Simulation summary

compound & space group & functional & result \\
\hline
InSrSi & C2/m, #12 & DFT-r2SCAN & In quadrupolar coupling magnitude 142 MHz; highest nuclear quadrupole resonance frequency of indium 23.7 MHz; electric field gradient (EFG) V$_{zz}$ at silicon nuclei -2.99 ×10²¹ V/m²; η of the EFG at Si 0.19 \\
TmCd2SbO6 & R3 & DFT-r2SCAN & m$_n$* parallel to the (001) plane 0.29 m_e; electron effective mass along c 0.31 m_e \\
AlSrLiSb$_2$ & P3m1, #156 & r2SCAN + spin-orbit coupling & SOC-induced valence-band spin splitting 0.00 meV; spin splitting Δ$_{CB}$ 0.00 meV; k-linear conduction-band spin-splitting coefficient 0.17 eV Å \\
Sr(N3)Br & P21/m & r2SCAN + spin-orbit coupling & SOC-induced valence-band spin splitting 0.00 meV; spin-splitting coefficient α$_{VB}$ 0.00 eV Å; spin splitting Δ$_{CB}$ 0.00 meV; k-linear conduction-band spin-splitting coefficient 0.00 eV Å \\
Ga2Te2S & Imm2 & r2SCAN+rVV10 & valence-band separation E$_{v1}$ − E$_{v2}$ 0.06 eV \\
Ga$_4$Au$_5$Ca$_2$ & Fmmm, #69 & DFT-r2SCAN & spectral extent of optical hyperbolicity 0.00 eV; interband ε$_2$ averaged over 800–2500 nm 51 \\
CoFe$_3$ & Cmcm, #63 & DFT-r2SCAN & L* value 78; color coordinate a* 0.00; CIELAB b* (+ yellow, − blue) 2; C* 2 \\
Ag$_2$CuY$_8$ & Cm, #8 & DFT-r2SCAN & μ$_{0M}$ 0.031 T; spin polarization at the Fermi level -11 % \\